Simulation summary

Compound; Space group; Theory; Remark; Magnetic moment [Bohr magnetons per atom]
AsAu₃Fe; I4/mmm, no. 139; r2SCAN+rVV10; -; 0.00
Rb2K2ZrPo4; P4/nmm; r²SCAN; the magnetic order is undecided; 0.02
Fe₃Li₂N₃; Cmcm, no. 63; r²SCAN; -; 0.00
FeKO₂; I4̄2d, no. 122; r²SCAN; -; 0.00
Li₃Mo₄N₃O₅; Cmc2₁, no. 36; r2SCANh; -; 0.00
CaY2HfSe6; R-3m; r²SCAN; -; 0.00
MgCuAl4; Cmcm; r²SCAN; -; 0.00
GeHf₂N₄; P2₁/m, no. 11; r²SCAN; -; 0.00
F₄Rh₃; P3̄, no. 147; r²SCAN; the magnetic order is undecided; 0.09
Ba₂Fe₂NiO₈Pb₂; I4/mmm, no. 139; r2SCAN+U+rVV10; -; 0.00
O₅Sn₂V; Pc, no. 7; r2SCAN+U+rVV10; -; 0.00
Mn(SH)Br; Pmn21; r2SCAN+rVV10; -; 0.00
BiCoGaO4(O2); Pnma; r2SCAN+U+rVV10; the magnetic order is undecided; 0.11
MnZn2As2; Ibam; r²SCAN; -; 0.00
Cu₃Si₃Ti; Amm2, no. 38; r²SCAN; -; 0.00
As₃Ga₅P₂; Imm2, no. 44; HSE; -; 0.00